{"formula": "hexagonal ZnZrSi", "sg": "P-62m, No. 189", "xc": "AM05", "remark": "doubtful: it includes the strain energy of another functional's geometry", "formation energy per atom [eV per atom]": -0.6}
{"formula": "Mg2CdZn3O6", "sg": "Cm", "xc": "r²SCAN", "formation energy per atom [eV per atom]": -1.9}
{"formula": "orthorhombic AlGa5As6", "sg": "Pmm2, No. 25", "xc": "revPBE+D3", "remark": "doubtful: it includes the strain energy of another functional's geometry", "formation energy per atom [eV per atom]": -0.4}
{"formula": "tetragonal SnZnO2", "sg": "P4mm, No. 99", "xc": "DFT-LDA", "remark": "doubtful: it includes the strain energy of another functional's geometry", "formation energy per atom [eV per atom]": -1.3}
{"formula": "tetragonal ZnLa2SiO6", "sg": "P4/mmm, No. 123", "xc": "r²SCAN", "remark": "doubtful: it includes the strain energy of another functional's geometry", "formation energy per atom [eV per atom]": -3.0}
{"formula": "trigonal Cr4NdMg5", "sg": "P-3m1, No. 164", "xc": "GGA-PBE", "formation energy per atom [eV per atom]": 0.5}
{"formula": "tetragonal NiCo4Si10", "sg": "I4/m, No. 87", "xc": "PET-OMat-S (machine-learned potential)", "formation energy per atom [eV per atom]": -0.4}
{"formula": "hexagonal Ga2Eu", "sg": "P6/mmm, No. 191", "xc": "GGA-PBEsol", "formation energy per atom [eV per atom]": -0.6}
{"formula": "monoclinic ordered Zr0.5Hf0.5Si2", "sg": "C2/m, No. 12", "xc": "GGA-PBEsol", "formation energy per atom [eV per atom]": -0.7}
{"formula": "rhombohedral ZnSiN2", "sg": "R3m, No. 160", "xc": "GGA-PBE", "remark": "doubtful: it includes the strain energy of another functional's geometry", "formation energy per atom [eV per atom]": -0.4}
{"formula": "orthorhombic ordered Sc0.5Al0.25Ga0.25N", "sg": "Pmmm, No. 47", "xc": "GGA-PBE", "remark": "doubtful: it includes the strain energy of another functional's geometry", "formation energy per atom [eV per atom]": -1.1}
{"formula": "tetragonal ordered Al0.5Ga0.5P", "sg": "P-4m2, No. 115", "case": "P-4m2 configuration, 22% heteroatomic pairs", "xc": "GGA-PBEsol", "formation energy per atom [eV per atom]": -0.5}
{"formula": "Ba2CaZr3O9", "sg": "P-3m1", "xc": "r²SCAN", "formation energy per atom [eV per atom]": -3.5}
{"formula": "trigonal ReSeTe", "sg": "P-3m1, No. 164", "xc": "RPBE", "remark": "doubtful: it includes the strain energy of another functional's geometry", "formation energy per atom [eV per atom]": 0.2}
{"formula": "tetragonal WLi4O4", "sg": "I4/m, No. 87", "xc": "GGA-PBEsol", "formation energy per atom [eV per atom]": -2.0}
{"formula": "CsCdVF6", "sg": "Imma", "xc": "PBE+U", "formation energy per atom [eV per atom]": -3.0}
{"formula": "monoclinic Cr2Nb4Rb2O13", "sg": "C2/m, No. 12", "xc": "PBE+U", "formation energy per atom [eV per atom]": -2.7}
{"formula": "Li3BiTe4", "sg": "I-42m", "xc": "r²SCAN", "remark": "doubtful: it includes the strain energy of another functional's geometry", "formation energy per atom [eV per atom]": -0.6}
{"formula": "tetragonal ordered Ca0.5Sr0.5F2", "sg": "P4/nmm, No. 129", "xc": "PET-MAD-S 1.6+D3(BJ) (machine-learned potential)", "formation energy per atom [eV per atom]": -3.9}
{"formula": "SrGaSnH", "sg": "P3m1", "xc": "MACE-MPA-0 (machine-learned potential)", "formation energy per atom [eV per atom]": -0.5}
{"formula": "6R-CaGe2", "sg": "R-3m, No. 166", "xc": "MACE-MPA-0 (machine-learned potential)", "formation energy per atom [eV per atom]": -0.5}
{"formula": "orthorhombic GaAu6Sb", "sg": "Pmm2, No. 25", "xc": "r²SCAN", "remark": "doubtful: it includes the strain energy of another functional's geometry", "formation energy per atom [eV per atom]": 0.0}
{"formula": "tetragonal WMoO5", "sg": "I4mm, No. 107", "xc": "GGA-PBEsol", "remark": "doubtful: it includes the strain energy of another functional's geometry", "formation energy per atom [eV per atom]": -1.9}
{"formula": "orthorhombic ScYLa2O6", "sg": "Amm2, No. 38", "xc": "GGA-PBE", "remark": "doubtful: it includes the strain energy of another functional's geometry", "formation energy per atom [eV per atom]": -3.4}